Formula, Method, Remark, Activation energy from the adsorbed reactant [eV]
decomposition of adsorbed CCHCO to adsorbed CHC and adsorbed CO on the Ru(10-15) surface, rev-vdW-DF2, this method missed its lab check, 0.21
the reaction MoOI3* → MoOI2* + I* on Si-terminated Mo3Si(110), rev-vdW-DF2, this method missed its lab check, 0.23